amorphous InGaZnO4 with 6.9 OH per nm², O atom (bonded to 2 O) of intact adsorbed O3, coverage 0.86 per nm²
functional: HSE06 ΔSCF on r²SCAN+rVV10 geometries
remark: not checked against measurements; one small patch, and a learned potential made the glass; the surface is metastable, as it has a lower form; a bond of the surface opens; less sure, as electrons probably drifted into a level that the hole pulls down
core-level O 1s binding-energy shift (relative to O bonded to 2 O in gaseous O3): -7.72 eV

hydroxylated m-HfO2(-111) with terminal and bridging OH coverages of 2.3 and 2.3 nm⁻², O atom (in C2F3O2; bonded to C, and to Hf of the surface; one of 2 alike) of the adsorbed product of the step OH* + CF3COOH → O2CCF3* + H2O, at a coverage of 0.76/nm²
functional: r²SCAN ΔSCF on r²SCAN+rVV10 geometries
remark: not checked against measurements; the product may have lower forms
O 1s core-level shift with respect to C-bound O in gaseous CF3COOH: -1.82 eV
ΔBE_initial(O 1s) vs. O bonded to C in CF3COOH(g): 0.07 eV
O 1s core-level shift minus its initial-state part, relative to O bonded to C in gas-phase CF3COOH: -1.89 eV

α-quartz SiO2 (P3221), vacancy of Si next to interstitial H, charge -3, atom: O with 1 H at 1.06 Å and 1 Si at 1.58 Å, 1.1 Å from the defect
functional: HSE06 ΔSCF on r²SCAN geometries
remark: such values missed their lab check; an unsure alignment
O 1s XPS chemical shift relative to the defect-free host: -3.69 eV

amorphous In-Ga-Zn-O (In:Ga:Zn = 3:1:1), O atom (neighbours In at 2.10 Å (which has 5 O), In at 2.16 Å (4 O), In at 2.26 Å (6 O), In at 2.45 Å (6 O); 2.27 Å from the defect) at an O vacancy (charge +2; the missing O was bonded to 3 In; nearest metals In at 2.1 Å, In at 2.2 Å, In at 2.3 Å, In at 3.2 Å and In at 3.3 Å)
functional: LAK ΔSCF on r²SCAN geometries
remark: not checked against measurements; a learned potential made the glass; without the cell's charged background, about 0.2 eV higher per unit of positive charge
ΔBE(O 1s) relative to the O mean in the defect-free film: 0.21 eV

amorphous In-Ga-Zn-O (In:Ga:Zn = 1:3:2), O atom (neighbours Ga at 1.83 Å (which has 4 O), Ga at 1.85 Å (4 O), Zn at 1.96 Å (4 O)), melt-quench model no. 7, without defects
functional: r²SCAN ΔSCF
remark: not checked against measurements; a learned potential made the glass
ΔBE(O 1s) relative to the O mean in the defect-free film: 0.58 eV

amorphous In-Zn-O with In:Zn = 1:3, O atom (neighbours Zn at 1.89 Å (which has 4 O), Zn at 1.98 Å (5 O), In at 2.13 Å (6 O), In at 2.22 Å (4 O); 3.19 Å from the defect) at an O vacancy (charge 0; the missing O was bonded to 2 In and 2 Zn; nearest metals Zn at 1.5 Å, In at 1.9 Å, In at 2.4 Å, Zn at 2.6 Å and Zn at 3.0 Å)
functional: r²SCAN ΔSCF
remark: not checked against measurements; a learned potential made the glass; it may ionize in a larger cell; includes a lasting rearrangement of the glass
ΔBE(O 1s) relative to the O mean in the defect-free film: -0.32 eV

HfO2/SiO2 on Si(001), O atom (bonded to 2 Si at 1.64 Å with an angle of 164°; 2.4 Å into the amorphous SiO2 from the Si/SiO2 interface at the channel's upper face) in a stack
functional: HSE06 ΔSCF
remark: atoms' shifts narrowly missed their lab check; one small model of the interface
ΔEB(O 1s) relative to the average inside the amorphous SiO2 on the upper channel face: 0.09 eV

hydroxylated m-ZrO2(-111) slab with 4.5 bridge-bonded OH per nm² of surface, O atom (in C2F3O2; bonded to C; accepting 2 H bonds from O) of reacted CF3COOH (split into C2F3O2 (on Zr) and H (on O)), at a coverage of 0.75/nm²
functional: PBEsol ΔSCF on r²SCAN+rVV10 geometries
remark: not checked against measurements; other products may be lower
O 1s core-level shift with respect to C-bound O in gaseous CF3COOH: -2.37 eV

amorphous HfO2 between Ru(0001) electrodes, O atom (bonded to 3 Hf at 2.01 to 2.14 Å; 5.0 Å into the amorphous HfO2 from the electrode's outer plane) in a stack
functional: PBEsol ΔSCF on r²SCAN geometries
remark: atoms' shifts narrowly missed their lab check; one small model of the interface; the stack has a lower, rebuilt form; the shift's zero is unsure by a few tenths of an eV
O 1s CLS vs. mean BE in a-HfO2 at 3–5.5 Å from the metal: 0.03 eV
O 1s core-level shift in the initial-state approximation with respect to the mean line in the amorphous HfO2 between 3 and 5.5 Å from the metal: -0.06 eV
final-state term of ΔEB(O 1s) relative to the mean line 3–5.5 Å from the metal in a-HfO2: 0.09 eV

α-aluminum oxide (R-3c), substitutional platinum impurity at the aluminum site, charge +1, atom: O with 3 Al at 1.89 to 2.06 Å and 1 Pt at 2.00 Å, 2.0 Å from the defect
functional: PBEsol ΔSCF on r²SCAN geometries
remark: such values missed their lab check
O 1s XPS chemical shift relative to the defect-free host: 0.95 eV

amorphous In-Ga-Zn-O (In:Ga:Zn = 4:2:3), O atom (of a hydroxyl; neighbours Ga at 1.87 Å (which has 4 O), Zn at 1.96 Å (4 O); H at 0.999 Å; 1.0 Å from the defect) at interstitial H (charge -1; as a hydroxyl; nearest metals Ga at 2.4 Å, Zn at 2.6 Å, Zn at 2.8 Å, In at 2.9 Å and Ga at 3.0 Å)
functional: LAK ΔSCF on r²SCAN geometries
remark: a learned potential made the glass; metals trap two of the electrons, and in HSE06 such forms are almost never as stable as charge +1; without the cell's charged background, about 0.2 eV higher per unit of positive charge
ΔBE(O 1s) relative to the O mean in the defect-free film: 1.99 eV

amorphous In-Ga-O with In:Ga = 2:1, O atom (of a hydroxyl; neighbours Ga at 1.97 Å (which has 4 O), In at 2.32 Å (4 O), In at 2.41 Å (6 O); H at 1.006 Å; 1.01 Å from the defect) at interstitial H (charge -1; as a hydroxyl; nearest metals Ga at 2.4 Å, In at 2.4 Å, Ga at 2.4 Å, In at 2.7 Å and Ga at 2.7 Å)
functional: r²SCAN ΔSCF
remark: a learned potential made the glass; the structure isn't a minimum in HSE06; metals trap two of the electrons, and in HSE06 such forms are almost never as stable as charge +1; without the cell's charged background, about 0.2 eV higher per unit of positive charge
ΔBE(O 1s) relative to the O mean in the defect-free film: 2.01 eV